Simulation summary

With r²SCAN+rVV10, we obtain for CsHgPaBr6 (P-31c) an average Bader charge of Cs of 0.89 e, an average Bader charge of Hg of 0.04 e, an average Bader charge of Pa of 2.41 e and an average Bader charge of Br of -0.56 e.
With r2SCAN meta-GGA, we obtain for Al<sub>5</sub>Cu<sub>3</sub>Sr (Cmcm) an average Bader charge of Sr of 1.39 e, an average Bader charge of Cu of -2.21 e and an average Bader charge of Al of 1.05 e.
With r2SCAN meta-GGA, we obtain for MoNb<sub>2</sub>Ti<sub>4</sub> (P-1) an average Bader charge of Ti of 0.58 e, an average Bader charge of Nb of -0.55 e and an average Bader charge of Mo of -1.23 e.
Calculations on BaMgHgF6 (Imma) with r2SCAN meta-GGA yield an average Bader charge of Ba of 1.75 e, an average Bader charge of Mg of 1.79 e, an average Bader charge of Hg of 1.34 e and an average Bader charge of F of -0.81 e.
With r2SCAN meta-GGA, we obtain for Fe<sub>8</sub>Ta<sub>3</sub>Ti (R3m) an average Bader charge of Ti of 1.35 e, an average Bader charge of Ta of 0.81 e and an average Bader charge of Fe of -0.47 e.
With r2SCAN meta-GGA, we obtain for SrRh2Ga2 (Fddd) an average Bader charge of Sr of 1.44 e, an average Bader charge of Rh of -0.93 e and an average Bader charge of Ga of 0.21 e.
Calculations on La2Pd4AuZn3 (P-4m2) with r2SCAN meta-GGA yield an average Bader charge of La of 1.63 e, an average Bader charge of Pd of -0.76 e, an average Bader charge of Au of -0.67 e and an average Bader charge of Zn of 0.15 e.
With r²SCAN+U, we obtain for UPO<sub>5</sub>H (Cmce) an average Bader charge of U of 2.82 e, an average Bader charge of H of 0.61 e, an average Bader charge of P of 3.89 e and an average Bader charge of O of -1.46 e.
With r²SCAN+rVV10, we obtain for Bi<sub>3</sub>CeRb<sub>3</sub>S<sub>8</sub> (R-3m) an average Bader charge of Rb of 0.81 e, an average Bader charge of Ce of 1.95 e, an average Bader charge of Bi of 1.39 e and an average Bader charge of S of -1.07 e.
With r²SCAN+rVV10, we obtain for Rb<sub>4</sub>SiS<sub>4</sub> (P4<sub>2</sub>/nmc) an average Bader charge of Rb of 0.81 e, an average Bader charge of Si of 2.65 e and an average Bader charge of S of -1.47 e.
Calculations on YLaC (Pmmn) with r²SCAN+rVV10 yield an average Bader charge of La of 0.74 e, an average Bader charge of Y of 1.48 e and an average Bader charge of C of -2.22 e.
Calculations on MgZn2Ga2 (I4/mmm) with r2SCAN meta-GGA yield an average Bader charge of Mg of 1.58 e, an average Bader charge of Zn of -0.03 e and an average Bader charge of Ga of -0.75 e.
With r²SCAN+rVV10, we obtain for ScBeKTe<sub>3</sub> (Cmcm) an average Bader charge of K of 0.81 e, an average Bader charge of Be of 1.53 e, an average Bader charge of Sc of 1.71 e and an average Bader charge of Te of -1.35 e.
Calculations on Ga<sub>5</sub>Pt<sub>3</sub>Ba (Cmcm) with r2SCAN meta-GGA yield an average Bader charge of Ba of 1.37 e, an average Bader charge of Pt of -1.33 e and an average Bader charge of Ga of 0.52 e.
Calculations on ErTeI (Pmmn) with r²SCAN+rVV10 yield an average Bader charge of Er of 1.83 e, an average Bader charge of Te of -1.19 e and an average Bader charge of I of -0.64 e.
With r2SCAN meta-GGA, we obtain for Ho5Re2O12 (C2/m) an average Bader charge of Ho of 2.21 e, an average Bader charge of Re of 2.29 e and an average Bader charge of O of -1.30 e.
With r2SCAN meta-GGA, we obtain for CuZrMg (P-62m) an average Bader charge of Mg of 1.47 e, an average Bader charge of Zr of 1.04 e and an average Bader charge of Cu of -2.51 e.
With r2SCAN meta-GGA, we obtain for Co5RuGa6 (Cmmm) an average Bader charge of Co of -0.31 e, an average Bader charge of Ru of -0.76 e and an average Bader charge of Ga of 0.38 e.
Calculations on K2Cu3RhF12 (P-1) with r²SCAN+U yield an average Bader charge of K of 0.92 e, an average Bader charge of Cu of 1.44 e, an average Bader charge of Rh of 2.01 e and an average Bader charge of F of -0.68 e.
Calculations on Sn<sub>3</sub>ZnCa<sub>2</sub> (P6<sub>3</sub>/mmc) with r2SCAN meta-GGA yield an average Bader charge of Ca of 1.40 e, an average Bader charge of Zn of -0.24 e and an average Bader charge of Sn of -0.85 e.
Calculations on TaCoAl5 (P4/mmm) with r2SCAN meta-GGA yield an average Bader charge of Ta of -0.66 e, an average Bader charge of Co of -3.92 e and an average Bader charge of Al of 0.92 e.
With r²SCAN+rVV10, we obtain for TcH<sub>3</sub>C<sub>2</sub>O<sub>2</sub>Cl<sub>2</sub> (P-1) an average Bader charge of Tc of 1.50 e, an average Bader charge of H of 0.09 e, an average Bader charge of C of 0.79 e, an average Bader charge of O of -1.18 e and an average Bader charge of Cl of -0.49 e.
Calculations on AlGa<sub>2</sub>Ba (Pnma) with r2SCAN meta-GGA yield an average Bader charge of Ba of 1.20 e, an average Bader charge of Ga of -0.92 e and an average Bader charge of Al of 0.64 e.
Calculations on Zn<sub>5</sub>Pd<sub>6</sub>Si (Immm) with r2SCAN meta-GGA yield an average Bader charge of Pd of -0.50 e, an average Bader charge of Zn of 0.46 e and an average Bader charge of Si of 0.68 e.